wolframite-type scandium orthotantalate, neutral Ta-on-Sc antisite defect, supercell of 24 atoms by r²SCAN+D3(BJ)-ATM => total spin magnetic moment of the cell 2 μ_B, largest single-site spin moment (m_max) 0.551 μ_B
trigonal GaAlN2 (space group P3m1), neutral native Al interstitial, 32-atom supercell at +1.6% (0001) epitaxial strain by PBEsol (remark: doubtful) => total spin magnetic moment of the cell 0.055 μ_B, largest single-site spin moment (m_max) 0.007 μ_B
tetragonal perovskite potassium niobium oxide, neutral K vacancy defect, supercell of 30 atoms by r2SCAN => total spin magnetic moment of the cell 1 μ_B, largest single-site spin moment (m_max) 0.114 μ_B
LaYTa2O8 (space group P2), W substituting for Ta (site 1 of 2), 1 in 4 by vdW-DF => total spin magnetic moment of the cell 1 μ_B, largest single-site spin moment (m_max) 0.670 μ_B
rhombohedral MgZn4O5 (space group R-3m), neutral Zn vacancy defect (site 1 of 2), supercell of 40 atoms by PBE => total spin magnetic moment of the cell 1.965 μ_B, largest single-site spin moment (m_max) 0.176 μ_B
tetragonal Sr2ZrSnO6 (space group I4/m), neutral Zr-on-Sr antisite defect, supercell of 30 atoms by optB88-vdW (remark: doubtful: the moment doesn't fit the electron count, so bands are partly filled on this k-mesh) => total spin magnetic moment of the cell 1.113 μ_B, largest single-site spin moment (m_max) 0.646 μ_B
tetragonal GeSiO4 (space group P-42_1m), substitutional N impurity at the O site (next to 2 Ge and 1 Si), dopant: N, 12.5% by PBE+D3(BJ) => total spin magnetic moment of the cell 1 μ_B, largest single-site spin moment (m_max) 0.292 μ_B
monoclinic BaB2S4 (space group Cc), neutral B vacancy defect (3-fold site), supercell of 28 atoms by PBEsol => total spin magnetic moment of the cell 1 μ_B, largest single-site spin moment (m_max) 0.298 μ_B
monoclinic LaYH2O4 (space group Pm), neutral native H interstitial, supercell of 32 atoms by revPBE => total spin magnetic moment of the cell 1 μ_B, largest single-site spin moment (m_max) 0.379 μ_B
orthorhombic CaMgAsBr (space group Pmm2), neutral Mg vacancy defect, supercell of 32 atoms by PBE => total spin magnetic moment of the cell 2 μ_B, largest single-site spin moment (m_max) 0.330 μ_B
Li6CaCl8 (space group Fm-3m), Pb substituting for Li, 1 in 12 by LDA => total spin magnetic moment of the cell 0.998 μ_B, largest single-site spin moment (m_max) 0.275 μ_B
monoclinic HfZrTi2O8 (space group Pm), substitutional In impurity at the Ti site (site 2 of 2), on 1 of 4 sublattice sites by PBEsol => total spin magnetic moment of the cell 1 μ_B, largest single-site spin moment (m_max) 0.135 μ_B